Calculated properties

formula, space group, functional, heat of formation [eV/atom]
orthorhombic La₃Rh₃Zn, No. 63, r2SCAN, -0.73
rhombohedral KNa(BH₄)₂, No. 166, r2SCAN, -0.42
monoclinic Rb₂CaPaSe₄, No. 10, r²SCAN+rVV10, -1.81
Pb4SnSe5, R-3m, r²SCAN+rVV10, -0.62